1. HfO2:Mg (Pca2₁, 3.12% cation-site substitution, 1.56% of O sites vacant for charge balance), (001) film at -1% biaxial strain, one quasi-random Hf31MgO63 cell: r2SCAN+rVV10 mean atomic charge of Mg from Bader analysis 1.77 e, mean atomic charge of Hf from Bader analysis 2.73 e, mean atomic charge of O from Bader analysis -1.37 e
2. tetragonal (P42/nmc) ZrO2 with Mg on 3.12% of the cation sites and compensating vacancies on 1.56% of the O sites, clamped to the polar phase's (001) plane at -1% biaxial strain, in its own lowest orientation, one quasi-random Zr31MgO63 cell: r2SCAN+rVV10 mean atomic charge of Mg from Bader analysis 1.77 e, mean atomic charge of Zr from Bader analysis 2.69 e, mean atomic charge of O from Bader analysis -1.35 e
3. antipolar Pbca-Hf0.5Zr0.5O2 with 3.12% of the host cations replaced by magnesium and 1.56% of the oxygen sites left vacant to compensate, clamped to the polar phase's (001) plane at -2% biaxial strain, in its own lowest orientation, one quasi-random Zr16Hf15MgO63 cell: r2SCAN+rVV10 mean atomic charge of Mg from Bader analysis 1.77 e, mean atomic charge of Hf from Bader analysis 2.72 e, mean atomic charge of Zr from Bader analysis 2.69 e, mean atomic charge of O from Bader analysis -1.36 e